Simulation summary

SiH2Cl on the Ni/Si-terminated (111) facet of NiSi after preadsorption of 1.9 Cp rings per nm², slab area 1.54 × 10⁻¹⁴ cm² per cell by r2SCAN+rVV10//rev-vdW-DF2 (remark: the same calculation in rev-vdW-DF2 missed its lab check on clean surfaces) => formation energy E_f with respect to gaseous SiH4, HCl and H2 -1.94 eV
nonpolar orthorhombic Pbcn polymorph of HfO2 at an Sn cation fraction of 3.12%, zero stress, one Hf31SnO64 special quasirandom structure (SQS) by PBEsol (remark: not checked against measurements) => shortest lattice parameter of the pseudocubic cell 4.903 angstrom, second-longest pseudocubic lattice parameter 5.200 angstrom, maximum pseudocubic lattice parameter 5.715 angstrom
antipolar o-Hf0.5Zr0.5O2 (Pbca) with Ce substituted at 6.25% of the cation sites, epitaxial constraint: polar phase (111), biaxial strain +1%, orientation of lowest energy for this phase, 1 SQS, Hf15Zr15Ce2O64 by LDA (remark: not checked against measurements) => relative energy with respect to the ferroelectric Pca2_1 film -10.2 meV per formula unit
t-HfO2:Al (P42/nmc) with 6.25% Al on the cation sublattice and 1.56% charge-compensating V_O on the O sublattice, epitaxial constraint: polar phase (001), biaxial strain +1%, orientation of lowest energy for this phase, 1 SQS, Hf30Al2O63 by LDA (remark: the same calculation in r2SCAN+rVV10 missed its lab check; the tetragonal cell is distorted, and is tetragonal only on average) => mean strain-clamped static permittivity, electronic plus ionic 29.1, static ε^S33 in the film frame, with the fourfold axis in the film plane 33.7, lowest eigenvalue of the clamped static dielectric tensor 21.0, second-largest principal static permittivity at constant strain 32.1, highest principal static relative permittivity at constant strain 34.2
CH3CO adsorbed on the Al/Rh termination of RhAl(110) by optB88-vdW//rev-vdW-DF2 (remark: the same calculation in rev-vdW-DF2 missed its lab check) => formation energy E_f with respect to gaseous CH4, H2O and H2 1.46 eV
LiIr (space group P-6m2) by r2SCAN + Boltzmann transport (remark: this method missed its lab check) => a-axis electron mean free path at 295 K, ρλ/ρph 8.38 nm, phonon-limited electron mean free path at 295 K along the c axis, calculated as ρλ divided by the phonon-limited resistivity 5.66 nm, current-weighted electron mean free path along the a axis at 295 K 9.13 nm, electron mean free path along [001], weighted by contribution to the current, at 295 K 8.86 nm
Nb5Ge3B (space group P6_3/mcm), structure optimized with r2SCAN by PBEsol => average carrier speed at the Fermi level 3.80 ×10⁵ m/s
the second intermediate in the aqueous cleavage of the Si-Si bond of SiH2F-SiH3 (a cluster model of silicon) by water, 3 further explicit waters, in pure water, associative path; at this point: with the bond broken and a new group on the center by B3LYP-D4/C-PCM => Si–Si distance to the leaving group 4.121 angstrom, Si–O distance to the incoming group 1.624 angstrom, angle between the newly formed bond and the leaving-group bond 44 °
O-deficient, N-doped tetragonal HfO2 (P42/nmc) with 9.38% N on anion sites and 4.69% compensating vacancies on O sites, variable-cell relaxation to zero stress, Hf32O55N6 supercell by r2SCAN (remark: not checked against measurements; the tetragonal cell has distorted in this method) => shortest lattice parameter of the pseudocubic cell 5.073 angstrom, second-longest pseudocubic lattice parameter 5.076 angstrom, maximum pseudocubic lattice parameter 5.142 angstrom
a-InGaZnO4 (cooling rate 3 K/ps), O atom (bonded to 2 In, 1 Ga and 1 Zn at 1.90 to 2.27 Å) (the lower in coupling of 2 such), defect-free quenched configuration #8 by HSE06 on r2SCAN geometries (remark: such values missed their lab check; a learned potential made the glass) => ¹⁷O NMR quadrupolar coupling parameter C_Q -3.99 MHz
c-boron nitride, native nitrogen interstitial (N_i), charge 0, spin 1/2, about D2 symmetry, nucleus: B with 4 N at 1.56 to 1.59 Å, 2.84 Å from the atom with the most spin, mean of 4 alike by r2SCAN on HSE06 geometries => CQ(¹¹B) -0.11 MHz, site spin magnetisation (Voronoi-cell integration) 0.000 electrons
(-111)-oriented monoclinic HfO2 after surface hydroxylation (2.3 × 10¹⁴ terminal and 2.3 × 10¹⁴ bridging OH groups/cm²), Cl atom (in Cl3Zr; bonded to Zr, and to Hf of the surface; Cl-Zr 2.61 Å, Cl-surface Hf 2.71 Å) of the adsorbed product of the step O-H* + ZrCl4 → O-ZrCl3* + HCl, at a coverage of 0.76/nm² by r2SCAN on r2SCAN+rVV10 geometries (remark: the product may have lower forms) => ground-state q_Bader(Cl) -0.69 e, final-state partial charge on Cl from Bader analysis, including the charge of the core hole 0.03 e, adsorbate Bader electron gain in the core-hole state (overstates charge transfer) 0.23
4H-silicon carbide, nickel on the silicon site (Ni_Si), 4H polytype, charge 0, spin 1, on the hexagonal site of Si, about Cs symmetry, nucleus: Si with 4 C at 1.88 to 1.89 Å, 3.1 Å from the atom with the most spin, mean of 2 alike by r2SCAN on HSE06 geometries (remark: the isotropic part lacks core polarization) => isotropic HFCC of ²⁹Si -5.88 MHz, ²⁹Si anisotropic hyperfine parameter b (with A∥ = a + 2b) -0.79 MHz
SiO2(101) (α-cristobalite, single SiOH: 4.9 nm⁻²), O atom (in C5H7HfO2; bonded to H and Hf; accepting an H bond from O, donating an H bond to O; one of 2 alike) of the adsorbed product of the step O-Hf(C5H5)(NMe2)(OH)* + H2O → O-Hf(C5H5)(OH)2* + HNMe2 (earlier: HfCp(NMe2)3 binds at O-H and loses NMe2 as HNMe2, then H2O replaces the grafted group's NMe2 with OH, releasing HNMe2), at a coverage of 0.61/nm² by r2SCAN ΔSCF on r2SCAN+rVV10 geometries (remark: not checked against measurements; the product may have lower forms) => O 1s CLS relative to O coordinated to 2 H in an isolated H2O molecule -2.54 eV, O 1s XPS shift due to initial-state effects, relative to O with 2 bonded H neighbors in H2O vapor 0.19 eV, final-state contribution to the O 1s core-level shift relative to O bonded to 2 H in gas-phase H2O -2.73 eV
wurtzite BeO (space group P63mc), P on Be's site by r2SCAN => phosphorus Bader net charge at a total defect charge of +3 3.90 e, phosphorus Bader net charge at a total defect charge of +1 2.29 e, phosphorus Bader net charge at a total defect charge of 0 1.32 e, phosphorus Bader net charge at a total defect charge of -1 0.56 e, phosphorus Bader net charge at a total defect charge of -2 -0.10 e, phosphorus Bader net charge at a total defect charge of -3 -0.79 e
beta-silicon nitride, complex formed by oxygen in an interstitial position and a silicon antisite on the nitrogen site (O_i–Si_N), charge 0, spin 1/2, on the N site with 3 Si at a mean 1.74 Å, about C1 symmetry, nucleus: Si with 4 N at 1.72 to 1.82 Å, 3.0 Å from the atom with the most spin by DD-PBE0 on HSE06 geometries (remark: this charge is never the stable one) => site spin magnetisation (Voronoi-cell integration) 0.008 electrons